{"compound": "layered hexagonal (held flat) Al0.75Sc0.25N with Ga on 8.33% of the cation sites", "system": "stress-free, one quasi-random Al32Sc12Ga4N48 cell", "method": "HSE06 on r2SCAN+rVV10 geometries", "remark": "not checked against measurements", "total energy difference with respect to the wurtzite phase [meV per formula unit]": 136.6}
{"compound": "zinc blende GaN co-doped with 16.7% Zn and 16.7% Si on the cation sites", "system": "stress-free, one quasi-random Ga32Zn8Si8N48 cell", "method": "DFT (PBEsol)", "remark": "not checked against measurements", "total energy difference with respect to the wurtzite phase [meV per formula unit]": -17.9}
{"compound": "(Ca, Si) co-doped layered hexagonal AlN with 16.7% Ca and 16.7% Si on the cation sites, layers held flat", "system": "stress-free, one quasi-random Al32Ca8Si8N48 cell", "method": "DFT-LDA", "remark": "not checked against measurements", "total energy difference with respect to the wurtzite phase [meV per formula unit]": 259.5}
{"compound": "(Ca, Si) co-doped layered hexagonal GaN with 12.5% Ca and 12.5% Si on the cation sites, layers held flat", "system": "stress-free, one quasi-random Ga36Ca6Si6N48 cell", "method": "HSE06 on r2SCAN+rVV10 geometries", "remark": "not checked against measurements", "total energy difference with respect to the wurtzite phase [meV per formula unit]": 420.7}
{"compound": "zinc blende GaN co-doped with 25% Sr and 25% Sn on the cation sites", "system": "stress-free, one quasi-random Ga24Sr12Sn12N48 cell", "method": "r2SCAN meta-GGA", "remark": "not checked against measurements; a structure has almost no gap, so the k-mesh may be too coarse", "total energy difference with respect to the wurtzite phase [meV per formula unit]": 68.7}
{"compound": "zinc blende AlN with Ca on 4.17% of the cation sites and Ti on 4.17% of the cation sites", "system": "stress-free, one quasi-random Al44Ca2Ti2N48 cell", "method": "HSE06 on r2SCAN+rVV10 geometries", "remark": "not checked against measurements", "total energy difference with respect to the wurtzite phase [meV per formula unit]": 72.9}
{"compound": "zinc blende phase of AlN with 2.08% of the cations and 2.08% of the N atoms removed to form compensating vacancies", "system": "stress-free, Al47N47 cell", "method": "DFT-LDA", "remark": "not checked against measurements", "total energy difference with respect to the wurtzite phase [meV per formula unit]": 59.7}
{"compound": "La-substituted Ga0.75Sc0.25N in the layered hexagonal phase, kept flat, with La at 4.17% cation-site occupancy", "system": "stress-free, one quasi-random Ga34Sc12La2N48 cell", "method": "DFT-LDA", "remark": "not checked against measurements", "total energy difference with respect to the wurtzite phase [meV per formula unit]": 246.9}
{"compound": "(Ca, Si) co-doped layered hexagonal GaN with 16.7% Ca and 16.7% Si on the cation sites, layers held flat", "system": "stress-free, one quasi-random Ga32Ca8Si8N48 cell", "method": "r2SCAN+rVV10", "remark": "not checked against measurements", "total energy difference with respect to the wurtzite phase [meV per formula unit]": 415.6}
{"compound": "(Li, Zr) co-doped layered hexagonal GaN with 4.17% Li and 8.33% Zr on the cation sites, layers held flat", "system": "stress-free, one quasi-random Ga42Zr4Li2N48 cell", "method": "r2SCAN+rVV10", "remark": "not checked against measurements", "total energy difference with respect to the wurtzite phase [meV per formula unit]": 364.3}
{"compound": "zb-AlN:Er with Er on 50% of cation sites", "system": "stress-free, one quasi-random Al24Er24N48 cell", "method": "r2SCAN+rVV10", "remark": "not checked against measurements", "total energy difference with respect to the wurtzite phase [meV per formula unit]": 154.3}
{"compound": "zinc blende ZnO with uncompensated vacancies on 6.25% of the O sites", "system": "stress-free, Zn48O45 cell", "method": "HSE06 on r2SCAN+rVV10 geometries", "remark": "not checked against measurements", "total energy difference with respect to the wurtzite phase [meV per formula unit]": 20.9}
{"compound": "layered hexagonal (held flat) Al0.67Sc0.33N with Gd on 2.08% of the cation sites", "system": "stress-free, one quasi-random Al31Sc16GdN48 cell", "method": "r2SCAN meta-GGA", "remark": "not checked against measurements", "total energy difference with respect to the wurtzite phase [meV per formula unit]": 93.0}
{"compound": "Mg/Hf co-doped rocksalt GaN with 16.7% Mg and 16.7% Hf on the cation sites", "system": "stress-free, one quasi-random Ga32Mg8Hf8N48 cell", "method": "HSE06 on r2SCAN+rVV10 geometries", "remark": "the same calculation in r2SCAN+rVV10 missed its lab check", "total energy difference with respect to the wurtzite phase [meV per formula unit]": 448.2}
{"compound": "AlN in the NaCl (B1) structure containing 16.7% yttrium on the metal sites", "system": "stress-free, one quasi-random Al40Y8N48 cell", "method": "r2SCAN meta-GGA", "remark": "the same calculation in r2SCAN+rVV10 missed its lab check", "total energy difference with respect to the wurtzite phase [meV per formula unit]": 311.1}
{"compound": "rock salt GaN with Ca on 8.33% of the cation sites and Hf on 8.33% of the cation sites", "system": "stress-free, one quasi-random Ga40Ca4Hf4N48 cell", "method": "r2SCAN+rVV10", "remark": "this method missed its lab check", "total energy difference with respect to the wurtzite phase [meV per formula unit]": 597.8}
{"compound": "Zn/Hf co-doped rocksalt AlN with 16.7% Zn and 16.7% Hf on the cation sites", "system": "stress-free, one quasi-random Al32Zn8Hf8N48 cell", "method": "DFT-LDA", "remark": "the same calculation in r2SCAN+rVV10 missed its lab check", "total energy difference with respect to the wurtzite phase [meV per formula unit]": 168.1}
{"compound": "zb-GaN:Yb with Yb on 16.7% of cation sites", "system": "stress-free, one quasi-random Ga40Yb8N48 cell", "method": "DFT-LDA", "remark": "not checked against measurements", "total energy difference with respect to the wurtzite phase [meV per formula unit]": 37.9}
{"compound": "cubic rocksalt (B1) AlN doped with zirconium on 12.5% of the cation sites, charge-balanced by vacancies on 4.17% of the cation sites", "system": "stress-free, one quasi-random Al40Zr6N48 cell", "method": "r2SCAN+rVV10", "remark": "this method missed its lab check", "total energy difference with respect to the wurtzite phase [meV per formula unit]": 221.6}
{"compound": "GaN constrained to the flat-layered hexagonal structure and containing 18.8% Zn on a cation basis plus compensating V_N on 6.25% of the N sublattice", "system": "stress-free, one quasi-random Ga39Zn9N45 cell", "method": "r2SCAN meta-GGA", "remark": "not checked against measurements", "total energy difference with respect to the wurtzite phase [meV per formula unit]": 361.7}
{"compound": "zinc blende AlN co-doped with 12.5% Mg and 12.5% Si on the cation sites", "system": "stress-free, one quasi-random Al36Mg6Si6N48 cell", "method": "DFT (PBEsol)", "remark": "not checked against measurements", "total energy difference with respect to the wurtzite phase [meV per formula unit]": 6.6}
{"compound": "rock salt ZnO with Be on 8.33% of the cation sites", "system": "stress-free, one quasi-random Zn44Be4O48 cell", "method": "HSE06 on r2SCAN+rVV10 geometries", "remark": "the same calculation in r2SCAN+rVV10 missed its lab check", "total energy difference with respect to the wurtzite phase [meV per formula unit]": 307.2}
{"compound": "Er-substituted AlN in the layered hexagonal phase, kept flat, with Er at 8.33% cation-site occupancy", "system": "stress-free, one quasi-random Al44Er4N48 cell", "method": "DFT-LDA", "remark": "not checked against measurements", "total energy difference with respect to the wurtzite phase [meV per formula unit]": 171.9}
{"compound": "zinc blende GaN co-doped with 4.17% Ca and 4.17% Hf on the cation sites", "system": "stress-free, one quasi-random Ga44Ca2Hf2N48 cell", "method": "DFT (PBEsol)", "remark": "not checked against measurements", "total energy difference with respect to the wurtzite phase [meV per formula unit]": 30.5}
{"compound": "(Zn, Mo) co-doped layered hexagonal AlN with 12.5% Zn and 4.17% Mo on the cation sites, layers held flat", "system": "stress-free, one quasi-random Al40Zn6Mo2N48 cell", "method": "r2SCAN+rVV10", "remark": "not checked against measurements; a structure has almost no gap, so the k-mesh may be too coarse", "total energy difference with respect to the wurtzite phase [meV per formula unit]": 188.5}
{"compound": "rock salt Al0.75Sc0.25N with Lu on 2.08% of the cation sites", "system": "stress-free, one quasi-random Al35Sc12LuN48 cell", "method": "r2SCAN+rVV10", "remark": "this method missed its lab check", "total energy difference with respect to the wurtzite phase [meV per formula unit]": 159.8}
{"compound": "Lu-substituted GaN in the layered hexagonal phase, kept flat, with Lu at 25% cation-site occupancy", "system": "stress-free, one quasi-random Ga36Lu12N48 cell", "method": "HSE06 on r2SCAN+rVV10 geometries", "remark": "not checked against measurements", "total energy difference with respect to the wurtzite phase [meV per formula unit]": 305.9}
{"compound": "layered hexagonal (held flat) GaN with Ca on 4.17% of the cation sites and Ti on 4.17% of the cation sites", "system": "stress-free, one quasi-random Ga44Ca2Ti2N48 cell", "method": "DFT (PBEsol)", "remark": "not checked against measurements", "total energy difference with respect to the wurtzite phase [meV per formula unit]": 398.3}
{"compound": "cubic rocksalt (B1) Al0.75Sc0.25N doped with hafnium on 18.8% of the cation sites, charge-balanced by vacancies on 6.25% of the cation sites", "system": "stress-free, one quasi-random Al24Sc12Hf9N48 cell", "method": "r2SCAN meta-GGA", "remark": "the same calculation in r2SCAN+rVV10 missed its lab check", "total energy difference with respect to the wurtzite phase [meV per formula unit]": 32.4}
{"compound": "Zn/Nb co-doped rocksalt GaN with 4.17% Zn and 2.08% Nb on the cation sites", "system": "stress-free, one quasi-random Ga45Zn2NbN48 cell", "method": "r2SCAN+rVV10", "remark": "this method missed its lab check", "total energy difference with respect to the wurtzite phase [meV per formula unit]": 832.6}
{"compound": "Zn/Nb co-doped rocksalt GaN with 16.7% Zn and 8.33% Nb on the cation sites", "system": "stress-free, one quasi-random Ga36Zn8Nb4N48 cell", "method": "HSE06 on r2SCAN+rVV10 geometries", "remark": "the same calculation in r2SCAN+rVV10 missed its lab check", "total energy difference with respect to the wurtzite phase [meV per formula unit]": 743.5}
{"compound": "Nd-substituted AlN in the layered hexagonal phase, kept flat, with Nd at 33.3% cation-site occupancy", "system": "stress-free, one quasi-random Al32Nd16N48 cell", "method": "DFT (PBEsol)", "remark": "not checked against measurements", "total energy difference with respect to the wurtzite phase [meV per formula unit]": 250.0}